DFT results

1. MoWTe₄ in P-6m2: rev-vdW-DF2 energy difference ΔE with respect to the P-3m1 ordered configuration -0.005 meV per atom
2. GaAlCu₂O₄ in P312: DFT-PBEsol energy difference ΔE with respect to the P-3m1 ordered configuration -2.630 meV per atom
3. Mg2ZnO3 in P-6m2: DFT-PBEsol energy difference ΔE with respect to the P-3m1 ordered configuration -4.082 meV per atom
4. Mo₂WN₃ in P6₃/mmc: DFT-PBE (remark: doubtful: it includes the strain energy of another functional's geometry) energy difference ΔE with respect to the P-3m1 ordered configuration -0.305 meV per atom
5. YInN2 in P3m1: PW91 (remark: doubtful: it includes the strain energy of another functional's geometry) energy difference ΔE with respect to the P-3m1 ordered configuration -6.947 meV per atom
6. Nb₃HfS₈ in P2/m: DFT-PBE (remark: doubtful: it includes the strain energy of another functional's geometry) energy difference ΔE with respect to the P-3m1 ordered configuration -0.348 meV per atom
7. AlInCu₂O₄ in P-31m: PBE+D3 (remark: doubtful: it includes the strain energy of another functional's geometry) energy difference ΔE with respect to the P-3m1 ordered configuration -52.44 meV per atom
8. In2GaAlO4 in P312: optB88-vdW (remark: doubtful: it includes the strain energy of another functional's geometry) energy difference ΔE with respect to the P-3m1 ordered configuration -4.055 meV per atom
9. MgCaCl₄ in P2/m: r²SCAN+rVV10 energy difference ΔE with respect to the P-3m1 ordered configuration -14.22 meV per atom
10. AlWTiC in P-6m2, ordered P-6m2 structure with 33% unlike-atom pairs: DFT-PBE (remark: doubtful: it includes the strain energy of another functional's geometry) energy difference ΔE with respect to the P-3m1 ordered configuration -62.86 meV per atom
11. LiSbTe2 in C2: DFT (LDA) energy difference ΔE with respect to the P-3m1 ordered configuration 26.06 meV per atom
12. ZnMgO₂ in P3m1: PBEsol+D3 energy difference ΔE with respect to the P-3m1 ordered configuration -2.349 meV per atom
13. Zr2CN in R-3m: PW91 (remark: doubtful: it includes the strain energy of another functional's geometry) energy difference ΔE with respect to the P-3m1 ordered configuration -28.08 meV per atom
14. AlNbHfC in P-6m2: DFT-PBEsol (remark: doubtful) energy difference ΔE with respect to the P-3m1 ordered configuration 3.352 meV per atom
15. GaCu₂ScO₄ in P312: DFT-HSE06 (remark: doubtful: it includes the strain energy of another functional's geometry) energy difference ΔE with respect to the P-3m1 ordered configuration -1.783 meV per atom
16. Hf₄CNS₂ in P312: DFT-PBE energy difference ΔE with respect to the P-3m1 ordered configuration -13.84 meV per atom